First-principles data

Na2BaNb4O8 (P63/mmc) by HSE06 → calculated minimum direct band gap 1.94 eV, calculated electronic band gap Eg with SOC included 1.59 eV
terbium molybdenum nitride TbMoN3 (I41) by HSE06 (remark: 4f levels left out) → calculated minimum direct band gap 1.71 eV